Computed values

At the PBEsol on HSE06 geometries level, molybdenum at the titanium position (MoTi) in antiferrodistortive SrTiO₃ (charge 0, spin 1, about C4h symmetry) (remark: some of the distortion may be the host's own) shows a net unpaired spin on all molybdenum atoms combined of 0.88 electrons, a net unpaired spin on all oxygen atoms combined of 0.29 electrons, a net unpaired spin on all strontium atoms combined of 0.04 electrons and a net unpaired spin on all titanium atoms combined of 0.79 electrons.